Simulation summary

monoclinic CsH3Li2O3 in P2_1/m; DFT-r2SCAN; electronic contribution to the dielectric constant from r2SCAN: 2.55
ScAlO3 perovskite in Pnma; DFT-r2SCAN; electronic contribution to the dielectric constant from r2SCAN: 4.11